Compound; Symmetry; Case; Functional; Remark; Surface energy [J/m2]
Au2Bi2Cs(101) surface; C2/m; -; r²SCAN+rVV10; -; 0.4
As23Ir8S(100) surface; Pm; -; r²SCAN; may be polar; 1.1
CaGeO5Sn(100) surface; C2/c; -; r²SCAN; -; 0.9
double perovskite CoIrLa2O6(111) surface; -; -; r²SCAN; -; 1.4
AlGaO3(0001) surface; R32; -; r²SCAN+rVV10; -; 1.8
AgF6U(102) surface; P4_2/mcm; -; r²SCAN+rVV10; -; 0.3
Bi2SeSn(10-14) surface; R-3m; -; r²SCAN+rVV10; perhaps lowered by a distortion; 0.5
RhTe; P63/mmc; (10-10) surface; r²SCAN+rVV10; -; 0.8
LaPtSn; P-62m; (11-21) surface; r²SCAN; -; 0.9
AgC3N3O(110) surface; Pbca; -; r²SCAN; -; 0.3
AgHf2(312) surface; I4/mcm; -; r²SCAN+rVV10; -; 1.9
ScZn2Ge; P4/mmm; (110) surface; r²SCAN+rVV10; -; 1.4
CaIrO3-type GeMgO3(130) surface; -; -; r²SCAN+rVV10; -; 1.4
CoFe7(310) surface; Im-3m; -; r²SCAN; -; 2.6
O12Sr4TiZr3(011) surface; P2_1; -; r²SCAN; -; 1.3
CsSe2Y(10-14) surface; R-3m; -; r²SCAN+rVV10; -; 0.4
C5V6(2-1-13) surface; P3_112; -; r²SCAN; -; 2.4
B4VY(041) surface; Pbam; -; r²SCAN; -; 2.5
Ag16Cu8RuO4(PO4)7; P1; (111) surface; r²SCAN; perhaps lowered by a distortion; 0.5
Br4NbRbS(31-1) surface; C2; -; r²SCAN; -; 0.1
GeTe2(02-21) surface; P-3m1; -; r²SCAN+rVV10; -; 0.3
Na2ReO3; P63/mcm; (0001) surface; r²SCAN; -; 0.6
La3Pd6Ga2; Im-3m; (110) surface; r²SCAN; -; 1.1
YSiTe3; P21/m; (001) surface; r²SCAN+rVV10; -; 0.1
InO32V8Y7(100) surface; I-4; -; r²SCAN; perhaps lowered by a distortion; 1.5
ZrTa2Pd9; I4/mmm; (001) surface; r²SCAN; -; 1.9
Bi16GeO19(SO3)7; P1; (001) surface; r²SCAN; may be polar; 0.5
N36TcW18Zn17(001) surface; Cm; -; r²SCAN; -; 1.7
AlTiZn2(110) surface; P4/mmm; -; r²SCAN; -; 1.9
Co3GeNb2(10-12) surface; P6_3/mmc; -; r²SCAN; -; 2.5
Ag2K2Se4Sn(011) surface; P2/c; -; r²SCAN+rVV10; -; 0.4
BiIn3Te2(211) surface; I4/mmm; -; RPBE; -; 0.2